According to r²SCAN, AgHF2 (P6_3/mmc) (biaxially strained by +0.8% in the (0001) plane) has an E_strain of 0.096 meV atom⁻¹ and an average in-plane stress (tensile positive) of 0.143 GPa.

According to GGA-PBEsol, RbSc5Te4Se4 (Cm) (biaxially strained by +3.6% in the (001) plane) has an E_strain of 14.65 meV atom⁻¹ and an average in-plane stress (tensile positive) of 2.302 GPa.

According to LAK, wolframite-type InTaO4 (-2% [100] uniaxial strain) has an E_strain of 2.518 meV atom⁻¹ and a σ (uniaxial, tension positive) of -2.936 GPa.

According to PET-OMat-S (machine-learned potential), La2YBiTe2 (Imm2) (-2.4% [001] uniaxial strain) has an E_strain of 2.195 meV atom⁻¹ and a σ (uniaxial, tension positive) of -0.901 GPa.

At the EAM (force field) level, fcc Pt (-1.2% [001] uniaxial strain) shows an E_strain of 0.284 meV atom⁻¹ and a σ (uniaxial, tension positive) of -0.484 GPa.

According to GFN1-xTB (tight binding), In3GaN3Sb (P3m1) (uniaxial [0001] strain of +1.5%, laterally clamped) (remark: doubtful: this method may have relaxed the cell to another structure than the given one) has an E_strain of 2.353 meV atom⁻¹ and a σ (uniaxial, tension positive) of 2.755 GPa.

At the PET-OMAD-S (machine-learned potential) level, Sc4BiS3 (I4/mmm) (+2% [110] uniaxial strain) shows an E_strain of 2.337 meV atom⁻¹ and a σ (uniaxial, tension positive) of 1.895 GPa.

According to PET-OMAD-S (machine-learned potential), Y8Te3 (C2/m) (-1% biaxial strain in the (100) plane) has an E_strain of 1.720 meV atom⁻¹ and an average in-plane stress (tensile positive) of -0.970 GPa.

At the GGA-PBEsol level, Fe3Pt2Pd3 (P-4m2) (+4.5% biaxial strain in the (001) plane, other dimensions held) (remark: doubtful) shows an E_strain of 69.88 meV atom⁻¹.

According to r²SCAN, Cd3Hg2ZnTe6 (P3m1) (biaxially strained by +2.4% in the (0001) plane, cell otherwise fixed) (remark: doubtful: two programs disagree under PBEsol) has an E_strain of 10.39 meV atom⁻¹.

At the MACE-MPA-0 (machine-learned potential) level, Mn2Co2Al7 (C2/m) (biaxially strained by +1% in the (001) plane) shows an E_strain of 1.737 meV atom⁻¹ and an average in-plane stress (tensile positive) of 2.030 GPa.

According to r²SCAN, SiSn (P-3m1) (+1% uniaxial strain along [11-20]) has an E_strain of 0.922 meV atom⁻¹ and a σ (uniaxial, tension positive) of 1.089 GPa.

At the r²SCAN level, Na3GaI4 (I4/mmm) (+1.5% [110] uniaxial strain) shows an E_strain of 0.426 meV atom⁻¹ and a σ (uniaxial, tension positive) of 0.308 GPa.

At the r²SCAN level, dolomite CaMgC2O6 (R-3) (+0.8% uniaxial strain along [11-20]) shows an E_strain of 0.316 meV atom⁻¹ and a σ (uniaxial, tension positive) of 1.178 GPa.

According to PET-OMat-S (machine-learned potential), Mg3La3Pt2Pd (P-62m) (-0.5% biaxial strain in the (0001) plane) has an E_strain of 0.217 meV atom⁻¹ and an average in-plane stress (tensile positive) of -0.296 GPa.

According to MACE-MPA-0 (machine-learned potential), MnCo4Pt (P2/m) (+1.5% uniaxial strain along [100]) has an E_strain of 2.409 meV atom⁻¹ and a σ (uniaxial, tension positive) of 4.133 GPa.

According to MACE-MPA-0 (machine-learned potential), Ba2YInAg2S2Se4 (C2/m) (+1.5% uniaxial strain along [100], other dimensions held) has an E_strain of 1.072 meV atom⁻¹ and a σ (uniaxial, tension positive) of 0.862 GPa.

At the GAM level, HgAl2Po4 (I-4) (biaxially strained by +1% in the (001) plane) shows an E_strain of 0.455 meV atom⁻¹ and an average in-plane stress (tensile positive) of 0.242 GPa.

At the rev-vdW-DF2 level, LiH2I (P2_1/m) (biaxially strained by -0.75% in the (001) plane) shows an E_strain of 0.244 meV atom⁻¹ and an average in-plane stress (tensile positive) of -0.260 GPa.

According to r²SCAN, Bi2TeO6 (Cmce) (-1% [010] uniaxial strain) has an E_strain of 0.578 meV atom⁻¹ and a σ (uniaxial, tension positive) of -1.167 GPa.

At the PET-OMat-S (machine-learned potential) level, GaAl3P2Sb2 (Cm) (+3% biaxial strain in the (001) plane, other dimensions held) shows an E_strain of 18.65 meV atom⁻¹ and an average in-plane stress (tensile positive) of 3.721 GPa.

At the PET-OMAD-S (machine-learned potential) level, Nb3Mo2Ru (Cmmm) (biaxially strained by -0.75% in the (001) plane) shows an E_strain of 2.332 meV atom⁻¹ and an average in-plane stress (tensile positive) of -3.145 GPa.

According to PET-OMAD-S (machine-learned potential), ZrNbCAs (P-3m1) (-1.2% biaxial strain in the (10-10) plane) has an E_strain of 4.665 meV atom⁻¹ and an average in-plane stress (tensile positive) of -4.147 GPa.

According to PET-MAD-S 1.6 (machine-learned potential), LiNbIrAl (P-42m) (-1.6% biaxial strain in the (100) plane) has an E_strain of 3.544 meV atom⁻¹ and an average in-plane stress (tensile positive) of -2.408 GPa.